* monoclinic Ga3Al2As5 in #8: PBEsol minimum distance between any two atoms 2.459 Å
* TaNb3C2S4, 2D form: r2SCAN density of states within about 0.4 eV of the Fermi energy 0.278 states/eV per atom, mixing energy relative to isostructural Nb2CS2 and Ta2CS2 sheets -2.641 meV per atom
* tetragonal FeCo2Ni3(110) surface in #99, 3.5 Å film: PBEsol theoretical band gap Eg 0.0 eV
* monoclinic Hf2GeSiO8 in #12: PBE0@PBE theoretical band gap Eg 4.2 eV
* rhombohedral Zr3SnO8 in #148: r2SCAN+rVV10 compression modulus 245 GPa
* Al3P2As in I-4m2, (100) surface, 5.9 Å film: HSE06@PBE electron affinity χ 4.9 eV
* rhombohedral Ga5PAs4(11-20) surface in #160, 8.1 Å film: r2SCAN (remark: doubtful: it includes the strain energy of another functional's geometry) surface energy 0.7 J/m²
* trigonal TiSi2C3 in #156, tantalum substitutional on titanium (site 1 of 2), 1 in 8: PBEsol ΔE_sub 0.9 eV